Simulation summary

1. loss of one H atom from adsorbed SiH₂F to the Ru(0001) surface, leaving SiHF* and H*: harmonic transition-state theory on rev-vdW-DF2 (remark: this method missed its lab check on barriers; a bond is so stretched that an adsorbate may be little more than its pieces) log10 of the reverse rate constant in s⁻¹ at 300 °C, per site at unit coverages 11.3
2. a-SiO₂ with 4.1 Si-CH₃ groups/nm², etch step (*O)2Si(CH3)2 + H2O(g) → (*O)2Si(CH3)(OH) + CH4(g) (H2O replacing CH3), at the Si that starts bonded to O at 1.64, O at 1.65, C at 1.84 and C at 1.85 Å, whose 1.85 Å bond breaks, 1.45 nm² cell: r2SCAN+rVV10 (remark: one patch of a glass that a learned potential made; one site of one small amorphous model; charges from the smooth valence density) net atomic charge of the reacting Si in the TS from Bader analysis 3.05 e, net atomic charge of the reacting C in the TS from Bader analysis -0.64 e, net atomic charge of the reacting O in the TS from Bader analysis -1.38 e, net atomic charge of the reacting H in the TS from Bader analysis 0.46 e
3. amorphous In-Ga-Zn oxide (In:Ga:Zn = 5:1:3), metal with a share of the trapped electrons at interstitial H (charge -1; with two electrons trapped on metals): r2SCAN ΔSCF (remark: not checked against measurements; a learned potential made the glass; most sites may ionize in a larger cell; most sites include a lasting rearrangement of the glass; most sites are probably less stable than at charge +1) site-to-site variation (1σ) in the Zn 2p core-level shift across the 5 sites where the atom in question is Zn 0.10 eV
4. rhombohedral YOF [R-3m], interstitial Na, in the growth that favours it most, with chemical potentials relative to the elements of 0 eV for Na: r2SCAN with HSE06 band edges (remark: a lower state may be missing; not checked against measurements) formation energy (charge +1, Fermi level at VBM) -3.13 eV, midgap formation energy 0.19 eV
5. wurtzite-type Al₀.₇₅Sc₀.₂₅N with boron substituted on 8.33% of the cation sites, (0001) film at -3% biaxial strain, one quasi-random Al32Sc12B4N48 cell: LDA (remark: not checked against measurements) static dielectric constant perpendicular to c at fixed strain 10.82, static dielectric constant along c at fixed strain 11.68
6. unsupported (011) nanosheet comprising 8 cationic layers of orthorhombic Pca21-HfO₂, polar axis c, with 2 × (O replaced by 2 F) on each face per 37 Å² cell: r2SCAN+rVV10 (remark: the same calculation in HSE06 missed its lab check; the k-mesh can miss a band edge) ionisation energy I from bulk Ev at the surface with positive bound charge 8.80 eV, bulk-based ionization potential (IP) of the negative polar face 10.74 eV
7. zinc-blende Si₀.₅Ge₀.₅, Co substitutional on Si (CoSi), an ordered alloy, in its lowest form at each charge: r²SCAN (remark: not checked against measurements) relaxation volume ΔV_rel of the -1 charge state, Fermi energy at the valence band edge -2.9 Å3, V_rel (q = -1, EF = CBM) -0.1 Å3, (dE_f/dε_∥)_min over orientations, (001) biaxial strain, tension positive, q = -1, EF = E_VBM 1 meV/%, maximum dE_f/dε over defect orientations for biaxial tensile strain in the (001) plane, q = -1, EF at the VBM 57 meV/%, strain sensitivity of the defect formation energy under [110] uniaxial tensile stress, signed minimum over orientations (q = -1, Fermi level at VBM) 0 meV/%, maximum strain derivative of the defect formation energy over orientations, uniaxial tension along [110], charge state -1, Fermi level at the VBM 28 meV/%
8. amorphous oxide of Ga and Zn in the atomic ratio 1:2, O vacancy (charge +1; the missing O was bonded to 1 Ga and 2 Zn; nearest metals Ga at 1.7 Å, Zn at 1.9 Å, Zn at 2.3 Å, Ga at 3.0 Å and Ga at 3.5 Å): r²SCAN (remark: not checked against measurements; a learned potential made the glass; this form is never the stable one in HSE06) standard deviation σ of the entire In, Ga and H hyperfine pattern in ESR 80.8 mT, rms EPR linewidth ΔB_rms (whole pattern, In, Ga and H hyperfine structure, top-contributing nucleus left out) 1.8 mT, spin PR (fraction of the ~160-atom supercell) 0.046
9. amorphous oxide of In and Zn in the atomic ratio 2:1, O atom (bonded to 4 In at 2.15 to 2.19 Å), defect-free, quenched sample 2: r2SCAN with semicore states (remark: such values missed their lab check; a learned potential made the glass) ¹⁷O NMR quadrupolar coupling parameter C_Q 2.02 MHz
10. reaction Ru(acac)3* + H* → Ru(acac)2* + Hacac* on Ru/Si-terminated CsCl-type RuSi(110), Hacac: acetylacetone (enol), acac: acetylacetonate: harmonic transition-state theory on RPBE//rev-vdW-DF2 (remark: the path may rise further; only an estimate, as no saddle converged) log10 of the forward rate constant in s⁻¹ at 200 °C, per site at unit coverages 6.4, log10 of the forward rate constant in s⁻¹ at 300 °C, per site at unit coverages 7.7, log10 of the forward rate constant in s⁻¹ at 400 °C, per site at unit coverages 8.5, log10 of the reverse rate constant in s⁻¹ at 300 °C, per site at unit coverages 0.2
11. pair of neutral Li and Tl atoms in vacuum, lowest electronic state found, relative to the separate atoms: scalar-relativistic LDA (remark: not checked against measurements; lacks spin-orbit coupling, which matters here) interaction energy at a separation of 2.2 Å -0.465 eV, interaction energy at a separation of 2.4 Å -0.783 eV
12. amorphous multicomponent oxide with In, Ga and Zn cations in a mole ratio of 1:1:2, O atom (bonded to 2 In and 2 Zn; 3.44 Å from the defect) at an O vacancy holding one H (charge -1; as H on metal; the missing O was bonded to 2 In and 2 Zn; nearest metals In at 1.7 Å, Zn at 1.9 Å, Zn at 2.0 Å, Zn at 2.6 Å and Zn at 3.3 Å): LAK on r2SCAN geometries (remark: such values missed their lab check; a learned potential made the glass; it may ionize in a larger cell; metals trap two of the electrons, and in HSE06 such forms are almost never as stable as charge +1; includes a lasting rearrangement of the glass) ¹⁷O NMR quadrupolar coupling parameter C_Q 2.75 MHz
13. wurtzite-type GaN with boron substituted on 8.33% of the cation sites, (0001) film at -1% biaxial strain, one quasi-random Ga44B4N48 cell, single domain: PBEsol (remark: not checked against measurements) stiffness coefficient C11 383 GPa, stiffness coefficient C12 148 GPa, stiffness coefficient C13 101 GPa, stiffness coefficient C33 415 GPa, stiffness coefficient C44 97 GPa
14. antiparallel bilayer of MgCl2 on H-MoTe2 midway between AbA BaC and AbA CbA stacking, sites lettered from the bottom, anions in capitals, strained to a common lattice: HSE06-D3(BJ) on r2SCAN+rVV10 geometries (remark: not checked against measurements) dipole potential step (upper vacuum relative to lower vacuum) 129.4 mV
15. a free-standing (111) film of 5 cation layers cut from monoclinic (P21/c) Hf0.5Zr0.5O2, Hf and Zr in alternate planes, bare: r2SCAN+rVV10 (remark: this method missed its lab check) deviation of the cation interplanar spacing d_1,2 from its bulk value (planes indexed from the surface, averaged over the two film surfaces) -0.2 %, deviation of the cation interplanar spacing d_2,3 from its bulk value (planes indexed from the surface, averaged over the two film surfaces) 0.2 %
16. metathesis reaction MoOF₄ + AlI₃ → MoOF₃I + AlFI₂ in the gas phase: r2SCAN-D4//ωB97X-D3(BJ) (remark: not checked against measurements) molar reaction enthalpy ΔrH at T = 298 K -9.8 kJ/mol
17. bare NiAl(110), N atom (bonded to 2 C and Zr; one of 2 alike) of intact adsorbed Zr(NMe2)4, coverage 1.08 per nm²: r2SCAN ΔSCF on r2SCAN+rVV10 geometries (remark: not checked against measurements; the hole is probably overscreened in this small cell) N 1s core-level shift with respect to N bound to 2 C and Zr in gaseous TDMAZ after adding the adsorbate-free surface's work function 0.04 eV, final-state (screening) part of the N 1s shift (relative to N bonded to 2 C and Zr in gaseous Zr(NMe2)4, after adding the adsorbate-free surface's work function) -1.61 eV
18. La₃Ga₄Cl [I4/mcm, #140], r2SCAN structure: r2SCAN with spin–orbit coupling vF (Fermi-surface average) 4.66 ×10⁵ m/s
19. the gas-phase silylation Ta(CH3)3Cl2 + SiH4 → Ta(SiH3)(CH3)2Cl2 + CH4: PBE0-D3(BJ)//ωB97X-D3(BJ) (remark: not checked against measurements) enthalpy of the singlet transition state relative to the separated reactants at 298 K 101.7 kJ/mol
20. bare RuAl (110) substrate, surface Ru atom (bonded to 6 Al and 4 Ru, and to 2 C and Ru of the adsorbate; 0.3 Å above the adsorbate-free surface's top heavy atom) beside reacted RuCp2 (split into C10H9Ru (on Al and Ru) and H (on Ru)), coverage 1.00 per nm²: RPBE ΔSCF on r2SCAN+rVV10 geometries (remark: its lab check passed, but had no case like this; other products may be lower) ΔBE(Ru 3d5/2) vs. the substrate peak 0.44 eV
21. a-Al₂O₃ (7.2 OH/nm²), inhibitor layer of trimethylamine (bound by NMe3 → NMe3*), 1.11 nm² cell: ωB97M-V//r2SCAN+rVV10 (remark: r2SCAN+rVV10 missed its lab check on layers' densities and losses; another form might fill its gaps; one patch of a glass that a learned potential made; the slab has a lower form; this layer may not form) reaction energy per newly adsorbed molecule as the surface density rises from 0 to 0.9 molecules/nm² -1.50 eV, reaction energy per newly adsorbed molecule as the surface density rises from 0.9 to 1.8 molecules/nm² 0.06 eV
22. AlH(CH₂)(CH₃) + HCl abstraction channel of the gas-phase Cl + AlH(CH₃)₂ reaction: PW6B95-D3(BJ)//ωB97X-D3(BJ) molar reaction enthalpy ΔrH at T = 298 K -19.9 kJ/mol
23. gaseous NiHF⁻, doublet, anion of: fluorohydridonickel: ωB97X-D3(BJ) r(Ni-H) 1.555 Å, r(Ni-F) 1.850 Å, F–Ni–H angle 172 °
24. F at the Σ3 (112)[11̄0] symmetric tilt grain boundary of bcc Mo, substituting on the most open Mo site, one solute atom per 0.73 nm²: r²SCAN (remark: this method missed its lab check; the solute relaxes over 1 Å off that site) E_seg relative to a substitutional site in bulk Mo (negative if bound) -0.02 eV
25. the aqueous cleavage of the Ge-Si bond of Ge(OSiH3)3-SiH3 (a cluster model of SiGe under its native oxide) by OH⁻, 3 further explicit waters, etchant at 1 mol/L, associative path: LC-ωPBE-D3(BJ)/SMD//B3LYP-D4 (remark: this method missed its lab check; ωB97M-V's barriers for Ge and SiGe are far above those from measured etch rates) ΔG‡(25 °C, largest rise from reactants or any earlier minimum) 110.0 kJ/mol, log₁₀(k_TST/s⁻¹) per bond (25 °C, [etchant] = 1 M) -6.5
26. strained Si(001)-2x1:H (−1.5% in-plane, negative for compression), reaction SiH2(g) + H* → SiH3* (insertion in a surface bond) at a surface Si atom, 2.29 nm² cell: HSE06-D3(BJ)//r2SCAN+rVV10 (remark: not checked against measurements; a structure isn't fully relaxed) reaction energy relative to the separated reactants -3.04 eV
27. a 4-layer stack of WS2 in AbA BcB CbC AcA stacking, sites lettered from the bottom, anions in capitals: rev-vdW-DF2 with spin-orbit coupling (remark: not checked against measurements) valence band edge Ev at the zone centre relative to the vacuum above the top surface -5.331 eV, fraction of the VBM state localized on layer 1 from the bottom 9 %, fraction of the VBM state localized on layer 2 from the bottom 41 %, fraction of the VBM state localized on layer 3 from the bottom 41 %, fraction of the VBM state localized on layer 4 from the bottom 9 %, CBM at 0.53 of Γ→K vs. vacuum (top surface) -4.290 eV
28. reaction Co(Me-amd)* → Co* + Me-amd* on Co/Si-terminated CoSi(100), Me-amd: N,N'-dimethylacetamidinate: rev-vdW-DF2 (remark: this method missed its lab check) activation energy (Ea) relative to the adsorbed reactant state 0.62 eV
29. clean (100) surface of TiN, ethanol adsorbed, 1.16 nm² cell: transition-state theory on optB88-vdW//r2SCAN+rVV10 (remark: not checked against measurements) Arrhenius activation energy of molecular desorption at 250 °C 0.76 eV, decadic logarithm of the molecular desorption rate constant in s⁻¹ at 150 °C 7.6, decadic logarithm of the molecular desorption rate constant in s⁻¹ at 250 °C 9.4, decadic logarithm of the molecular desorption rate constant in s⁻¹ at 350 °C 10.5, decadic logarithm of the molecular desorption rate constant in s⁻¹ at 450 °C 11.3
30. tetragonal HfO₂ (P42/nmc) whose cation sites are 6.25% Y and 6.25% Sc and whose O sites are 3.12% vacant for charge compensation, stress-free, one quasi-random Hf28Y2Sc2O62 cell: HSE06 (remark: not checked against measurements; the tetragonal cell is distorted, and is tetragonal only on average) average ion-clamped dielectric constant ε∞ 4.34
31. beta-ZrF₄ (1̄11), reaction Zr* + 4 F* + HCOOH(g) → Zr vacancy + ZrF3(HCOO)(g) + HF(g) at a top Zr atom (originally bonded to 6 F), 1.80 nm² cell: r2SCAN+rVV10 (remark: this method missed its lab check on which materials etch) net reaction energy per atom removed 2.96 eV
32. gaseous NbOBr, name: bromooxoniobium: B2GP-PLYP-D3(BJ)//ωB97X-D3(BJ) (remark: the singlet is spin-contaminated, so the true gap is probably about twice this) Eel(S = 0) − Eel(S = 1) 0.28 eV